decomposition of CH3CH2I* to C2H5* + I* over Ir(111) in the presence of coadsorbed cyclopentadienyl (Cp) at 1.9 nm⁻², surface cell area 1.61 nm² by optB88-vdW//rev-vdW-DF2 (remark: the same calculation in rev-vdW-DF2 missed its lab check on clean surfaces' barriers; the layer has a lower arrangement that the search missed; any barrier to entering the layer is left out; further bonds break past the saddle) → saddle-point energy with respect to the gaseous reactant -0.62 eV
dissociation of adsorbed O2 into 2 O adatoms on Rh(111) with CO preadsorbed at 9.9 nm⁻², surface cell area 1.01 nm² by RPBE//rev-vdW-DF2 (remark: any barrier to entering the layer is left out) → saddle-point energy with respect to the gaseous reactant 0.32 eV
reaction MoHCp(CO)3* → MoH(cyclo[CCHCHCHCH])(CO)3* + H* on Mo(110) precovered with 11.4 O per nm², surface cell area 1.75 nm² by optB88-vdW//rev-vdW-DF2 (remark: the same calculation in rev-vdW-DF2 missed its lab check on clean surfaces' barriers; the layer has a lower arrangement that the search missed; the barrier may be far too high, as the path may not begin at the reactant's lowest pose) → saddle-point energy with respect to the gaseous reactant -0.40 eV
the reaction HCOOH* → HCO* + OH* on Ru(10-15) precovered with 1.8 PhEt per nm², 1.69 nm² cell, PhEt: ethylbenzene by RPBE//rev-vdW-DF2 (remark: any barrier to entering the layer is left out) → saddle-point energy with respect to the gaseous reactant 0.23 eV
Me-amd* + SiH3* formation from SiH3N(C(CH3)(NCH3))(CH3)* on a (0001)-oriented Co surface, Me-amd: N,N'-dimethylacetamidinate by r²SCAN+rVV10//rev-vdW-DF2 (remark: the same calculation in rev-vdW-DF2 missed its lab check; it probably has a faster way to split; only an estimate, as no saddle converged; a reactant or product has no intact minimum) → saddle-point energy with respect to the gaseous reactant -0.41 eV
reaction ScCp2Cl* → ScCp2* + Cl* on Al/Sc-terminated Al3Sc(111) precovered with 10.3 Sc per nm², surface cell area 2.03 nm² by RPBE//rev-vdW-DF2 (remark: the program warned about an electronic state) → saddle-point energy with respect to the gaseous reactant -1.19 eV
reaction Ti(CH3)Cl3* → Ti(CH3)Cl2* + Cl* on Al-terminated γ-TiAl(110) precovered with 8.8 Cl per nm², surface cell area 1.37 nm² by r²SCAN+rVV10//rev-vdW-DF2 (remark: the same calculation in rev-vdW-DF2 missed its lab check on clean surfaces' barriers; the surface itself rearranges; counts from the reactant's rearranged layer; the top may be too high, as its layer is in a higher form than the reactant's; the search may have missed a lower arrangement of the layer; may include a further rebuilding of the surface; the layer is metastable; only an estimate, as no saddle converged; the slab's lower magnetic state isn't used) → saddle-point energy with respect to the gaseous reactant 2.22 eV
reaction SiH3Cl* → SiH3* + Cl* on Si-terminated MnP-type RhSi(011) (axes b < a < c) precovered with 10.1 F per nm², surface cell area 1.58 nm² by optB88-vdW//rev-vdW-DF2 (remark: the same calculation in rev-vdW-DF2 missed its lab check on clean surfaces' barriers; the layer has a lower arrangement that the search missed; the barrier may be too high, as the path starts above the reactants' lowest state; the surface itself rearranges; counts from the reactant's rearranged layer; the top may be too high, as its layer is in a higher form than the reactant's; may include a further rebuilding of the surface; a lower path, on which other bonds change too, may exist; DFT didn't follow the whole path) → saddle-point energy with respect to the gaseous reactant 2.77 eV
SiH2Cl2* dissociating into SiH2Cl* and Cl* on Ru/Si-terminated RuSi (CsCl type) (110) precovered with 6.2 CO per square nanometre, surface cell area 0.97 nm² by RPBE//rev-vdW-DF2 → saddle-point energy with respect to the gaseous reactant 1.30 eV, change in transition-state energy from the clean surface, with both energies relative to the gas 1.08 eV
surface reaction Ni(CH2CHCH2)2(ads) → Ni(CH2CHCH2)(CH2CHCH)(ads) + H(ads) on Ni/Si-terminated NiSi(111) initially covered with N(CH3)2 at 2.6 per nm², surface cell area 1.16 nm² by optB88-vdW//rev-vdW-DF2 (remark: the same calculation in rev-vdW-DF2 missed its lab check on clean surfaces' barriers; the layer rearranges into a higher form than its reference, and a lower one may exist; any barrier to entering the layer is left out) → saddle-point energy with respect to the gaseous reactant -0.84 eV
the reaction Co(iPr-amd)2* → Co(iPr-amd)* + iPr-amd* on Co/Si-terminated CoSi2(110), iPr-amd: N,N'-diisopropylacetamidinate by RPBE//rev-vdW-DF2 (remark: the surface itself rearranges; may be bound too weakly, as this method favours another spin; DFT didn't follow the whole path; further bonds break past the saddle) → saddle-point energy with respect to the gaseous reactant 1.41 eV
dissociation of adsorbed Ru(CO)4 into adsorbed Ru(CO)3 and CO on Al-terminated RuAl(100) with 13.0 preadsorbed H atoms per nm², surface cell area 1.07 nm² by r²SCAN+rVV10//rev-vdW-DF2 (remark: the same calculation in rev-vdW-DF2 missed its lab check on clean surfaces' barriers; the saddle has no imaginary mode on a rigid slab; the layer rearranges into a higher form than its reference, and a lower one may exist) → saddle-point energy with respect to the gaseous reactant -3.14 eV, change in transition-state energy from the clean surface, with both energies relative to the gas 0.01 eV
the reaction Ni(tmeda)Cl2* → NiCl2* + tmeda* on Al/Ni-terminated NiAl(110) precovered with 7.3 CH3 per nm², 1.64 nm² cell, tmeda: tetramethylethylenediamine by rev-vdW-DF2 (remark: this method missed its lab check on clean surfaces' barriers; any barrier to entering the layer is left out; DFT didn't follow the whole path) → saddle-point energy with respect to the gaseous reactant -0.36 eV
the reaction Si2Cl6* → SiCl2SiCl3* + Cl* on Co/Si-terminated CoSi(100) precovered with 20.5 Co per nm², 1.17 nm² cell by r²SCAN+rVV10//rev-vdW-DF2 (remark: the same calculation in rev-vdW-DF2 missed its lab check on clean surfaces' barriers; the energy of spin polarization is rev-vdW-DF2's; the slab's lower magnetic state isn't used; further bonds break past the saddle) → saddle-point energy with respect to the gaseous reactant -1.30 eV
surface reaction SiCl2F2(a) → SiClF2(a) + Cl(a) on the Si termination of HfSi(210) (unit cell axes b < c < a) by RPBE//rev-vdW-DF2 (remark: DFT didn't follow the whole path) → saddle-point energy with respect to the gaseous reactant 0.60 eV